Simulation summary

We ran r2SCAN on Zr6SnBi in Pm-3 and found that its formation energy is -0.33 eV atom⁻¹.